Within GGA-PBEsol, LiCuO (space group Cmcm, orthorhombic) is found to have an energy relative to the Cmme structure of -40.37 meV/atom.